r²SCAN run on MoTi2Si2 (P4/mbm), neutral Ti antisite on the Mo site, 40-atom simulation cell finished: density of states within about 0.4 eV of the Fermi level = 0.449 states/eV per atom
HSE06 run on HfY4N5 (I4/m) finished: density of states within about 0.4 eV of the Fermi level = 0.121 states/eV per atom
LDA run on TiZrTe4 (P2/m) finished: density of states within about 0.4 eV of the Fermi level = 0.476 states/eV per atom
HSE06 run on Cu2VNbGe4 (P4mm), neutral H interstitial, 32-atom simulation cell finished: density of states within about 0.4 eV of the Fermi level = 0.175 states/eV per atom
r²SCAN run on RuYSi (P4/nmm), Ti on the Ru site, 1 in every 8 substituted finished: density of states within about 0.4 eV of the Fermi level = 0.663 states/eV per atom
r²SCAN run on Hf5ScC6 (C2/m), vanadium on the Hf site (site 1 of 3), 1 in every 20 substituted finished: density of states within about 0.4 eV of the Fermi level = 0.199 states/eV per atom
PBEsol run on InPd7Sb2As2 (C2/m), neutral As antisite on the Pd site (12-fold site), 48-atom simulation cell finished: density of states within about 0.4 eV of the Fermi level = 0.343 states/eV per atom
HSE06+D3(BJ) run on AuSb2F12 (P-1), neutral F vacancy (site 3 of 6), 30-atom cell (remark: doubtful: a missing or small moment may come from starting with too little spin, or none) finished: density of states within about 0.4 eV of the Fermi level = 0.182 states/eV per atom
AM05 run on Ag3AsO4 (silver arsenate) (P-43n), Hg on the Ag site, doped with 16.7% mercury finished: density of states within about 0.4 eV of the Fermi level = 0.118 states/eV per atom
r²SCAN run on SnGe3Si (Cm), neutral Ge antisite on the Si site (site 2 of 2), 30-atom simulation cell finished: density of states within about 0.4 eV of the Fermi level = 0.041 states/eV per atom
AM05+SOC run on CoPtO2 delafossite, Re on the Co site, 1 in every 7 substituted (remark: doubtful) finished: density of states within about 0.4 eV of the Fermi level = 0.462 states/eV per atom, net spin moment of the cell = 2.24 μB
r²SCAN run on Ba2S (P4/nmm), neutral Ba vacancy (5-fold site), 24-atom simulation cell finished: density of states within about 0.4 eV of the Fermi level = 0.647 states/eV per atom
AM05 run on Mo3W2Ta4 (P-3m1) finished: density of states within about 0.4 eV of the Fermi level = 0.619 states/eV per atom
LDA run on GaAgV (P4/nmm), Ta on the vanadium site, 1 in every 8 substituted finished: density of states within about 0.4 eV of the Fermi level = 0.515 states/eV per atom
HSE12s run on Ag2PtBa4 (P-1), neutral Ba vacancy (next to 3 Ag and 2 Pt), 35-atom simulation cell finished: density of states within about 0.4 eV of the Fermi level = 0.552 states/eV per atom
LDA run on B11 TiAu (P4/nmm), Ge substituting for Ti, 1 in 16 finished: density of states within about 0.4 eV of the Fermi level = 0.611 states/eV per atom